First-principles data

- La4SSe5 in Immm, neutral La vacancy (next to 6 Se), 30-atom cell: mBJ (remark: doubtful) net magnetic moment of the simulation cell (spin only) 1 μ_B
- ZnMnAsO in #129, neutral interstitial oxygen (O_{i}), 32-atom cell: DFT-HSE06 (remark: doubtful) net magnetic moment of the simulation cell (spin only) 1.334 μ_B
- Mn2InTaO6 in #146, neutral tantalum on the manganese site (Ta_{Mn}) (6-fold site), 40-atom cell: DFT-r2SCAN (remark: doubtful: the moment doesn't fit the electron count, so bands are partly filled on this k-mesh) net magnetic moment of the simulation cell (spin only) 4.159 μ_B, largest on-site spin moment 4.278 μ_B
- Sr5Sn3 in #69, antimony substitutional on tin (Sb_{Sn}) (8-fold site), 1 in 12: DFT-PBEsol (remark: doubtful) net magnetic moment of the simulation cell (spin only) 0.245 μ_B, largest on-site spin moment 0.006 μ_B
- YSc4AlN6 in #25, neutral yttrium vacancy (V_{Y}), 48-atom cell: DFT-PBEsol (remark: doubtful) net magnetic moment of the simulation cell (spin only) 0.094 μ_B, largest on-site spin moment 0.038 μ_B
- MgV4O10 in P-1, Mo substituting for V (4-fold site), 1 in 8: vdW-DF-cx net magnetic moment of the simulation cell (spin only) 5 μ_B, largest on-site spin moment 1.299 μ_B
- O1-NiO2 in P-3m1, Br substituting for O, 5.56% Br: rev-vdW-DF2 net magnetic moment of the simulation cell (spin only) 0.997 μ_B, largest on-site spin moment 0.172 μ_B
- wolframite-type MgWO4 in P2/c, Sb substituting for W, 1 in 4: DFT-r2SCAN net magnetic moment of the simulation cell (spin only) 1 μ_B, largest on-site spin moment 0.297 μ_B
- YGaAl6N8 in #111, calcium substitutional on yttrium (Ca_{Y}), 1 in 4: DFT-r2SCAN net magnetic moment of the simulation cell (spin only) 1 μ_B, largest on-site spin moment 0.128 μ_B
- Sr2SnO4 in #64, niobium substitutional on tin (Nb_{Sn}), 1 in 4: DFT-PBEsol (remark: doubtful: the moment doesn't fit the electron count, so bands are partly filled on this k-mesh) net magnetic moment of the simulation cell (spin only) 0.833 μ_B, largest on-site spin moment 0.390 μ_B
- PdNi7 in Fm-3m, neutral Ni-on-Pd antisite, 32-atom cell: DFT-r2SCAN (remark: doubtful) net magnetic moment of the simulation cell (spin only) 24.04 μ_B
- CuC4N2H4Cl2, neutral carbon on the nitrogen site (C_{N}) in a sheet, 26-atom cell: DFT-PBEsol net magnetic moment of the simulation cell (spin only) 1 μ_B, largest on-site spin moment 0.516 μ_B